Calculated properties

3C-CSi, Mg interstitial, charge +2, no free-carrier scattering, 1e20 defects/cm³
functional: r2SCAN + T-matrix and Boltzmann transport
remark: this method missed its lab check on dopants that give free carriers; the defect's scattering is probably a little low; may not be converged in the phonon mesh
lattice thermal conductivity at 300 K (free paths limited by boundaries to 20 nm): 27.0 W/(m K)
lattice thermal conductivity at 300 K (free paths limited by boundaries to 100 nm): 59.9 W/(m K)
lattice thermal conductivity at 300 K (free paths limited by boundaries to 1000 nm): 124 W/(m K)